Computed values

| compound | system | method | remark | passivation reaction energy (negative if exothermic) exchanging atoms with grey As and Si (Fermi level at mid-gap of Si0.5Ge0.5) [eV] |
|---|---|---|---|---|
| Si dangling bond (backed by three O) with As in place of the Si near the interface of SiO2 on Si0.5Ge0.5(001) strained to Si | 3.2 Å into the a-SiO₂ from interface 2 | HSE06 | one site in one model; not checked against measurements | 1.77 |